DFT results

Formula	Space group	System	Theory	Remark	Result
Si	Fd-3m	In on Si's site at the coherent twin boundary on (111), charge -1, relative to its site in the bulk	HSE06 on r2SCAN geometries (VASP)	not checked against measurements	site energy (1.2 Å from the fault's middle, in hexagonal stacking) -0.069 eV; site energy (2.0 Å from the fault's middle, in cubic stacking) -0.029 eV
germanium (Ge)	No. 227	H interstitial at the (111) CTB, charge state +1, relative to its most stable bulk site	r2SCAN (VASP)	not checked against measurements	site energy (7.8 Å from the fault's middle, beside 1 Ge) 0.597 eV; site energy (8.2 Å from the fault's middle, beside 2 Ge) 0.006 eV
GaP	F-43m	Sb on P's site at the intrinsic stacking fault on (111), charge 0, relative to its site in the bulk	r2SCAN (VASP)	not checked against measurements	site energy (0.4 Å from the fault's middle towards the anion face, in hexagonal stacking) -0.042 eV; site energy (2.8 Å from the fault's middle towards the cation face, in hexagonal stacking) -0.032 eV; site energy (3.6 Å from the fault's middle towards the anion face, in cubic stacking) -0.009 eV; site energy (5.9 Å from the fault's middle towards the cation face, in cubic stacking) -0.001 eV; site energy (9.9 Å from the fault's middle towards the anion face, in cubic stacking) 0.000 eV
silver (Ag)	No. 225	Si substituting for Ag at an intrinsic stacking fault (ISF) on (111), ΔE = E(site) − E(bulk site)	PBEsol on rescaled r2SCAN geometries (VASP)	not checked against measurements	site energy (1.2 Å from the fault's middle, in hexagonal stacking) -0.059 eV; site energy (3.6 Å from the fault's middle, in cubic stacking) -0.022 eV
silicon carbide (SiC)	No. 186	substitutional Si on the C site at the (4,1) stacking fault on the (0001) plane, 4H, Zhdanov notation read toward the Si face, charge state 0, relative to the same defect on the bulk cubic site	r2SCAN (VASP)	not checked against measurements	site energy (0.3 Å from the fault's middle towards the anion face, in cubic stacking) 0.022 eV; site energy (2.2 Å from the fault's middle towards the cation face, in cubic stacking) -0.005 eV; site energy (2.8 Å from the fault's middle towards the anion face, in cubic stacking) 0.010 eV; site energy (4.7 Å from the fault's middle towards the cation face, in hexagonal stacking) 0.007 eV; site energy (10.4 Å from the fault's middle towards the anion face, in hexagonal stacking) 0.030 eV
gold (Au)	No. 225	Si substituting for Au at an intrinsic stacking fault (ISF) on (111), ΔE = E(site) − E(bulk site)	PBEsol on rescaled r2SCAN geometries (VASP)	not checked against measurements; a lower structure may be missing	site energy (1.2 Å from the fault's middle, in hexagonal stacking) -0.047 eV; site energy (3.6 Å from the fault's middle, in cubic stacking) -0.011 eV
gallium arsenide (GaAs)	No. 216	Si substituting for Ga at an intrinsic stacking fault (ISF) on (111), charge state +1, relative to its bulk site on the lower-energy side of the polar fault	PBEsol on rescaled r2SCAN geometries (VASP)	not checked against measurements; uncertain by about 0.005 eV from the potential step across the fault	site energy (0.4 Å from the fault's middle towards the cation face, in hexagonal stacking) -0.010 eV; site energy (2.9 Å from the fault's middle towards the anion face, in hexagonal stacking) 0.008 eV; site energy (3.7 Å from the fault's middle towards the cation face, in cubic stacking) -0.014 eV
aluminum phosphide (AlP)	No. 216	Sc substituting for Al at an intrinsic stacking fault (ISF) on (111), charge state 0, relative to its bulk site	r2SCAN (VASP)	not checked against measurements	site energy (0.4 Å from the fault's middle towards the cation face, in hexagonal stacking) -0.084 eV; site energy (2.8 Å from the fault's middle towards the anion face, in hexagonal stacking) -0.029 eV; site energy (3.6 Å from the fault's middle towards the cation face, in cubic stacking) -0.063 eV; site energy (5.9 Å from the fault's middle towards the anion face, in cubic stacking) -0.001 eV; site energy (9.9 Å from the fault's middle towards the cation face, in cubic stacking) 0.000 eV
InSb	F-43m	Sn on In's site at the intrinsic stacking fault on (111), charge +1, relative to its site in the bulk on the polar fault's lower-energy side	r2SCAN (VASP)	not checked against measurements; uncertain by about 0.005 eV from the potential step across the fault	site energy (0.5 Å from the fault's middle towards the cation face, in hexagonal stacking) -0.003 eV; site energy (3.3 Å from the fault's middle towards the anion face, in hexagonal stacking) 0.006 eV; site energy (4.3 Å from the fault's middle towards the cation face, in cubic stacking) 0.002 eV; site energy (7.1 Å from the fault's middle towards the anion face, in cubic stacking) 0.007 eV
indium phosphide (InP)	No. 216	Tl substituting for In at an intrinsic stacking fault (ISF) on (111), charge state 0, relative to its bulk site	HSE06 on r2SCAN geometries (VASP)	not checked against measurements	site energy (0.4 Å from the fault's middle towards the cation face, in hexagonal stacking) 0.008 eV; site energy (3.0 Å from the fault's middle towards the anion face, in hexagonal stacking) 0.000 eV
ruthenium (Ru)	No. 225	P substituting for Ru at an intrinsic stacking fault (ISF) on (111), ΔE = E(site) − E(bulk site)	RPBE on rescaled r2SCAN geometries (VASP)	not checked against measurements; the reference site may not be converged	site energy (1.1 Å from the fault's middle, in hexagonal stacking) 0.312 eV; site energy (3.2 Å from the fault's middle, in cubic stacking) 0.136 eV; site energy (5.4 Å from the fault's middle, in cubic stacking) -0.021 eV
copper (Cu)	No. 225	Si impurity on the (100) surface, unreconstructed vicinal (9 -1 1) surface, steps along [011], terrace width 11.4 Å, one Si per 7.6 Å of step length, relative to Si substituting for a surface-layer Cu atom at the terrace center	r2SCAN+rVV10 on rescaled PBEsol geometries	not checked against measurements	site energy (in place of a step-edge Cu atom) -0.15 eV; site energy (in place of a top-layer Cu atom at the step's foot) 0.05 eV; site energy (attached to the step as an adatom, with the extra Cu atom at the bulk's energy) 0.23 eV; site energy (as an adatom on the terrace, with the extra Cu atom at the bulk's energy) 0.59 eV